Calculated properties

[DFT (r2SCAN)] MnO(OH)·H2O (space group P2_1): maximum atomic magnetic moment μ_max = 3.21 Bohr magnetons, saturation magnetization = 0.00 T, energy by which FM order is favored over the best competing order = -64 meV per magnetic atom
[r²SCAN+rVV10] BaMnPF (space group P4/nmm): maximum atomic magnetic moment μ_max = 3.82 Bohr magnetons, saturation magnetization = 0.00 T, energy by which FM order is favored over the best competing order = -515 meV per magnetic atom
[r²SCAN+U] BeFeF5 (space group C2/c): maximum atomic magnetic moment μ_max = 4.11 Bohr magnetons, saturation magnetization = 0.00 T, energy by which FM order is favored over the best competing order = -46 meV per magnetic atom
[DFT (r2SCAN)] CuFe2CrS5 (space group P2_1/m): maximum atomic magnetic moment μ_max = 3.33 Bohr magnetons, saturation magnetization = 0.00 T, energy by which FM order is favored over the best competing order = -242 meV per magnetic atom
[DFT (r2SCAN)] Li2Mn3Sb2O12 (space group R-3) (remark: the magnetic order is undecided): maximum atomic magnetic moment μ_max = 2.67 Bohr magnetons, saturation magnetization = 0.48 T, energy by which FM order is favored over the best competing order = 0.0 meV per magnetic atom
[DFT (r2SCAN)] Sr2NiRuO6 (space group P4/mbm): maximum atomic magnetic moment μ_max = 1.46 Bohr magnetons, absolute spin polarisation at the Fermi level = 82 %
[DFT (r2SCAN)] Mn3SnBi2 (space group P6_3/mmc): maximum atomic magnetic moment μ_max = 4.07 Bohr magnetons, saturation magnetization = 0.93 T, absolute spin polarisation at the Fermi level = 26 %, energy by which FM order is favored over the best competing order = 87 meV per magnetic atom
[r²SCAN+D3] Sr2BiI2 (space group R-3m): maximum atomic magnetic moment μ_max = 0.16 Bohr magnetons, saturation magnetization = 0.02 T, absolute spin polarisation at the Fermi level = 3 %, energy by which FM order is favored over the best competing order = 1 meV per magnetic atom